crystal; system; theory; remark; result
bare Mo(110) slab; "reaction [C6H5N]H* + AlCl3 → [C6H5N]AlCl2* + HCl at a full inhibitor layer of aniline (bound by aniline → C6H6N* + ½ H2; 2.6 per nm²), 1.54 nm² supercell"; rev-vdW-DF2//r²SCAN+rVV10; "not checked against measurements; from a constrained structure, not a true saddle; the products lie above the transition state"; ETS relative to the separated reactants 0.34 eV
amorphous WO3 with 4.1 OH per nm² (a model of tungsten's native oxide); "reaction C2H3O2* + H2 → AcOH + H* at a full inhibitor layer of acetic acid (bound by AcOH + OH* → C2H3O2* + H2O; 3.4 per nm²), 1.46 nm² cell"; rev-vdW-DF2//r²SCAN+rVV10; "r2SCAN+rVV10 missed its lab check on layers' densities and losses; one patch of a glass that a learned potential made; other bonds change too; the reference surface relaxed to a lower form"; ΔE, separated reactants → separated products 0.79 eV
bare TiN(100); "reaction [CH3O3S]* + MoCl5 → Cl* + [CH3O3S]MoCl4* at a full inhibitor layer of methanesulfonic acid (bound by MeSO3H → CH3SO3* + ½ H2; 5.6 per nm²), 1.78 nm² cell"; rev-vdW-DF2//r²SCAN+rVV10; "not checked against measurements; from a constrained structure, not a true saddle; the adsorbed precursor is ionized, so this holds only at about one per cell"; Ea from the adsorbed state 4.67 eV
bare Ru(0001) slab; "reaction C3H4F3S* → C3H3F3 + SH* at a full inhibitor layer of CF3C2H4SH (bound by CF3C2H4SH → C3H4SF3* + ½ H2; 5.7 per nm²), 1.57 nm² supercell"; transition-state theory on r²SCAN+rVV10; "this method missed its lab check on layers' densities and losses; the loss may only thin the layer; with estimated vibrations"; "log10 of the net turnover frequency in s⁻¹ at 150 °C, neglecting competing reactions -9.9; log10 of the net turnover frequency in s⁻¹ at 250 °C, neglecting competing reactions -5.5; log10 of the net turnover frequency in s⁻¹ at 350 °C, neglecting competing reactions -2.5; log10 of the net turnover frequency in s⁻¹ at 450 °C, neglecting competing reactions -0.3"
amorphous HfO2 film surface with an areal OH density of 6.7/nm²; "reaction HfCl4 → HfCl3* + Cl* at a full inhibitor layer of methanethiol (bound by MeSH + OH* → CH3S* + H2O; 3.3 per nm²), 1.19 nm² supercell"; ωB97M-V//r²SCAN+rVV10; "not checked against measurements; from a constrained structure, not a true saddle; one patch of a glass that a learned potential made; the constraint may raise the top"; "ETS relative to the separated reactants -1.09 eV; Ea from the adsorbed state 0.68 eV; inhibitor-induced shift in transition-state energy (inhibited minus uninhibited surface, each at its best site) 1.46 eV"
bare Cu(111) slab; "reaction [C8H17O3P]H* + HfCp(NMe2)3 → [C8H17O3P]Hf(C5H5)(NMe2)2* + HNMe2 (HfCp(NMe2)3 = (cyclopentadienyl)tris(dimethylamido)hafnium) at a full inhibitor layer of octylphosphonic acid (bound by OctPO3H2 → PC8H18O3* + ½ H2; 5.4 per nm²), less one molecule per cell,, 10 Pa gas pressure, 1.48 nm² cell"; transition-state theory on r²SCAN+rVV10; "not checked against measurements; a structure isn't fully relaxed; from a constrained structure, not a true saddle; the final products' energy is unknown; the reference layer relaxed to a lower form; the top may be a constrained point on the way into the layer; with estimated vibrations"; "log10 of the net turnover frequency in s⁻¹ at 150 °C, neglecting competing reactions -39.6; log10 of the net turnover frequency in s⁻¹ at 250 °C, neglecting competing reactions -32.5; log10 of the net turnover frequency in s⁻¹ at 350 °C, neglecting competing reactions -27.7"
NH2-functionalized α-cristobalite SiO2(101) (4.9 groups nm⁻²); reaction N-H* + Ru(tmm)(CO)3 → N-Ru(CO)3(tmm·H)* (Ru(tmm)(CO)3 = tricarbonyl(trimethylenemethane)ruthenium), 1.63 nm² supercell; optB88-vdW//r²SCAN+rVV10; "not checked against measurements; the slab has a lower form; the surface is metastable, as it has a lower form"; adsorbed-product state energy with respect to the isolated reactants -0.40 eV
bare W(110); "tricarbonyl(trimethylenemethane)ruthenium adsorbed on a full inhibitor layer of butanethiol (bound by BuSH → C4H9S* + ½ H2; 6.1 per nm²), less one molecule per cell,, 1.48 nm² cell"; optB88-vdW//r²SCAN+rVV10; "not checked against measurements; the reference layer relaxed to a lower form"; molecular ΔE_ads (negative for binding) -0.74 eV